DFT results

Ir(Ru) (site 1 of 2) in Ru₂CoNiAl₄ (No. 123) (1/8 substitution) was studied in WC, where its electronic density of states near the Fermi level (within about 0.4 eV) equals 0.267 states/eV per atom.
Within r2SCAN+rVV10, fluorite-type PtSn2 (Fm-3m) is found to have an electronic density of states near the Fermi level (within about 0.4 eV) of 0.325 states/eV per atom.
Within OFR2, orthorhombic perovskite CaVO₃ is found to have an electronic density of states near the Fermi level (within about 0.4 eV) of 0.373 states/eV per atom.
In(Fe) (15-fold site) in Fe₅Si₃ (No. 193) (1/20 substitution) was studied in HSEsol, where its electronic density of states near the Fermi level (within about 0.4 eV) equals 0.259 states/eV per atom, its spin polarization near E_F equals -26.58 % and its highest spin magnetic moment among all atomic sites equals 2.666 Bohr magnetons.
Ca₂Ag₅Zn₂ (No. 123) was studied in PBEsol, where its electronic density of states near the Fermi level (within about 0.4 eV) equals 0.385 states/eV per atom.
Neutral Pt(Sn) (6-fold site) in Pt₂AgSn₄ (No. 166) (28 atoms per supercell) was studied in r2SCAN, where its electronic density of states near the Fermi level (within about 0.4 eV) equals 0.352 states/eV per atom.
Within r2SCAN+SOC, Ta₈Ir (No. 139) is found to have an electronic density of states near the Fermi level (within about 0.4 eV) of 0.908 states/eV per atom.
Cu(Pt) in Pt₂Al (No. 225) (1/16 substitution) was studied in r2SCAN+SOC, where its electronic density of states near the Fermi level (within about 0.4 eV) equals 0.264 states/eV per atom.
Within HSE06, Ag substituting for Ni (site 3 of 4) in Fe3Co2Ni7 (Pm) (1 in 14) is found to have an electronic density of states near the Fermi level (within about 0.4 eV) of 0.222 states/eV per atom, a spin polarization near E_F of -13.26 %, a total spin moment per cell of 36.19 Bohr magnetons and a highest spin magnetic moment among all atomic sites of 3.402 Bohr magnetons.
Zr₃W₃Al₂C₄ (No. 156) was studied in PBEsol, where its electronic density of states near the Fermi level (within about 0.4 eV) equals 0.421 states/eV per atom.
Sc substituting for Hf in Hf2Ti3Si4 (P21/c) (1 in 8) was studied in r2SCAN+SOC, where its electronic density of states near the Fermi level (within about 0.4 eV) equals 0.586 states/eV per atom.
Si(Ga) in Mg₃Ni₂Ga (No. 227) (1/4 substitution) was studied in LDA, where its electronic density of states near the Fermi level (within about 0.4 eV) equals 0.440 states/eV per atom.
Mg3RhAg2 (P-3m1) was studied in BLYP, where its electronic density of states near the Fermi level (within about 0.4 eV) equals 0.332 states/eV per atom.
Within HSE06, O(N) (site 3 of 3) in Ti₂HfCN₂ (No. 164) (1/16 substitution) is found to have an electronic density of states near the Fermi level (within about 0.4 eV) of 0.273 states/eV per atom.
Within TM, a neutral C interstitial in Ti3PtC2 (P63/mmc) (48-atom cell) is found to have an electronic density of states near the Fermi level (within about 0.4 eV) of 0.502 states/eV per atom.
Ti substituting for Sn in Pd2Sn (Pnma) (1 in 8) was studied in HISS, where its electronic density of states near the Fermi level (within about 0.4 eV) equals 0.298 states/eV per atom.
Nb substituting for V in a sheet of VSe5 (1 in 6) was studied in PBEsol (remark: doubtful), where its electronic density of states near the Fermi level (within about 0.4 eV) equals 0.316 states/eV per atom.
Within AM05, Mn substituting for Mg in MgLaAu4Zn2 (R-3m) (1 in 4) is found to have an electronic density of states near the Fermi level (within about 0.4 eV) of 0.447 states/eV per atom, a spin polarization near E_F of -5.65 %, a total spin moment per cell of 4.016 Bohr magnetons and a highest spin magnetic moment among all atomic sites of 3.863 Bohr magnetons.
Within PBEsol, neutral v(C) in Ti₅Al₂CN₂ (No. 166) (40 atoms per supercell) is found to have an electronic density of states near the Fermi level (within about 0.4 eV) of 0.504 states/eV per atom.
Within vdW-DF3-opt2, A15 V₃Sn (No. 223) is found to have an electronic density of states near the Fermi level (within about 0.4 eV) of 1.392 states/eV per atom.
Within LDA, Li(Cu) in YScAgCu (No. 99) (1/8 substitution) is found to have an electronic density of states near the Fermi level (within about 0.4 eV) of 0.893 states/eV per atom.
Within AM05, Sc₃InO₂ (No. 59) is found to have an electronic density of states near the Fermi level (within about 0.4 eV) of 0.394 states/eV per atom.
Neutral Rh(As) in Rh₂Ni₂AsP (No. 99) (24 atoms per supercell) was studied in AM05 (remark: doubtful: the average over energy may be far from the value at the Fermi level itself, and can even change the other way), where its electronic density of states near the Fermi level (within about 0.4 eV) equals 0.717 states/eV per atom.
Hf₄FeCu₃ (No. 47) was studied in r2SCAN, where its electronic density of states near the Fermi level (within about 0.4 eV) equals 0.814 states/eV per atom.
Within vdW-DF2, Ti4N (Pm-3m) is found to have an electronic density of states near the Fermi level (within about 0.4 eV) of 1.023 states/eV per atom.
La₄FeCuCo₂Ge₈ (No. 8) was studied in r2SCAN, where its electronic density of states near the Fermi level (within about 0.4 eV) equals 0.500 states/eV per atom.
Li3Ca3Zn5Sn (Imm2) was studied in r2SCAN, where its electronic density of states near the Fermi level (within about 0.4 eV) equals 0.451 states/eV per atom and its Γ-point frequency of the computational cell's topmost phonon branch equals 370.0 cm-1.
Sn₇Ge₂Si₇ (No. 3) was studied in r2SCAN+SOC, where its electronic density of states near the Fermi level (within about 0.4 eV) equals 0.036 states/eV per atom.
Within HSE06, Ti(Nb) (site 2 of 2) in Zr₃Nb₂MoN₆ (No. 156) (1/8 substitution) is found to have an electronic density of states near the Fermi level (within about 0.4 eV) of 0.317 states/eV per atom.
Mg₅ZnGa₂ (No. 194) was studied in N12, where its electronic density of states near the Fermi level (within about 0.4 eV) equals 0.291 states/eV per atom.
Pb(Sn) in MgZr₆Sn (No. 187) (1/6 substitution) was studied in r2SCAN+rVV10, where its electronic density of states near the Fermi level (within about 0.4 eV) equals 0.843 states/eV per atom.
Within HSE03, Fe(Pt) in L12 TiPt₃ (No. 221) (1/24 substitution) is found to have an electronic density of states near the Fermi level (within about 0.4 eV) of 0.368 states/eV per atom, a spin polarization near E_F of -50.54 % and a highest spin magnetic moment among all atomic sites of 3.088 Bohr magnetons.